[PET-OMAD-S (machine-learned potential)] triclinic AgSO4 [P-1], phosphorus substitutional on sulfur (P_S), 1 in every 6 substituted: substitution energy E_sub = -1.67 eV
[SevenNet-0+D3(BJ) (machine-learned potential)] tetragonal BaIn2O4 [I41/amd], nitrogen substitutional on oxygen (N_O), 1 in every 16 substituted: substitution energy E_sub = 4.50 eV
[HSE06] tetragonal NbRuNiAl [I-4m2], iridium substitutional on ruthenium (Ir_Ru), 1 in every 8 substituted (remark: doubtful: it includes the strain energy of another functional's geometry): substitution energy E_sub = -0.28 eV
[LDA] cubic ZrCo5 [F-43m], gold substitutional on cobalt (Au_Co) (16-fold site), 1 in every 20 substituted (remark: doubtful: it includes the strain energy of another functional's geometry): substitution energy E_sub = -0.55 eV
[SCAN+rVV10] AgBiF4 [I41md], Pb substituting for Bi, 1 in 4: substitution energy E_sub = 0.59 eV
[PET-MAD-S 1.6+D3(BJ) (machine-learned potential)] monoclinic TaAt4 [C2/m], iodine substitutional on astatine (I_At) (site 3 of 3), 1 in every 24 substituted: substitution energy E_sub = -0.31 eV
[r2SCAN+D3(BJ)-ATM] monoclinic Y2I3 [C2/m], lanthanum substitutional on yttrium (La_Y) (9-fold site), 1 in every 12 substituted: substitution energy E_sub = -0.05 eV
[HSE06] rock salt AgBr [Fm-3m], oxygen substitutional on bromine (O_Br), 1 in every 16 substituted (remark: doubtful: the run may have ended in a false, metastable or unconverged electronic or spin state): substitution energy E_sub = 2.85 eV
[rVV10] Zr3SSe3Te2 [P3m1], Sc substituting for Zr (site 3 of 3), 1 in 12: substitution energy E_sub = -0.29 eV
[r2SCAN+rVV10] monoclinic Lu2SiO5 [P21/c], lithium substitutional on silicon (Li_Si), 1 in every 4 substituted: substitution energy E_sub = 9.49 eV
[HSE06] Ta4AuC2As [P-6m2], Sb substituting for As, 1 in 4: substitution energy E_sub = 1.80 eV
[r2SCAN] CaZrMn4Si4 [P4/mmm], Sc substituting for Zr, 1 in 4: substitution energy E_sub = 0.21 eV
[mBEEF] trigonal Ta2Ru [P-3m1], hafnium substitutional on tantalum (Hf_Ta) (next to 5 Ru and 3 Ta), 1 in every 24 substituted (remark: doubtful: it includes the strain energy of another functional's geometry): substitution energy E_sub = -0.28 eV
[r2SCAN] cubic V6WGe [Pm-3], zirconium substitutional on tungsten (Zr_W), 1 in every 4 substituted: substitution energy E_sub = 1.26 eV
[optB88-vdW] VW2GeSi5 [I4mm], Ta substituting for V, 1 in 4 (remark: doubtful: it includes the strain energy of another functional's geometry): substitution energy E_sub = 0.11 eV
[OFR2] trigonal Ba5V5O14 [P-3m1], nitrogen substitutional on oxygen (N_O) (2-fold site), 1 in every 14 substituted (remark: doubtful: it includes the strain energy of another functional's geometry): substitution energy E_sub = 2.71 eV
[vdW-DF3-opt2] tetragonal Pd9CuBi2 [P4/mmm], lead substitutional on bismuth (Pb_Bi), 1 in every 4 substituted (remark: doubtful: it includes the strain energy of another functional's geometry): substitution energy E_sub = 0.03 eV
[MACE-MPA-0 (machine-learned potential)] Ba5Ga2Al3Sn [P-6m2], Cd substituting for Ga, 1 in 6: substitution energy E_sub = 0.42 eV
[r2SCAN+SOC] rhombohedral AgAl [R-3m], tin substitutional on aluminum (Sn_Al) (next to 3 Ag and 9 Al), 1 in every 16 substituted (remark: doubtful: it includes the strain energy of another functional's geometry): substitution energy E_sub = 0.90 eV
[PET-OMAD-S (machine-learned potential)] monoclinic CdGePAs [C2], antimony substitutional on germanium (Sb_Ge), 1 in every 10 substituted: substitution energy E_sub = 0.82 eV
[HSE06] tetragonal Li2SrSnSe4 [I-42m], cadmium substitutional on lithium (Cd_Li), 1 in every 8 substituted (remark: doubtful: it includes the strain energy of another functional's geometry): substitution energy E_sub = 2.81 eV
[PBEsol] trigonal Pt2In3 [P-3m1], antimony substitutional on indium (Sb_In) (6-fold site), 1 in every 18 substituted: substitution energy E_sub = 0.86 eV
[PET-OMat-S (machine-learned potential)] SiN2 [Pa-3], Mg substituting for Si, 1 in 16: substitution energy E_sub = 2.75 eV
[HSE06] tetragonal La4GeAs2 [I-42d], antimony substitutional on arsenic (Sb_As), 1 in every 8 substituted (remark: doubtful: it includes the strain energy of another functional's geometry): substitution energy E_sub = 0.56 eV